Simulation summary

compound & symmetry & system & method & surface formation energy [J m-2] \\
\hline
rhombohedral AlCdSbSe & R3m & (11-20) facet & DFT-r2SCAN & 0.47 \\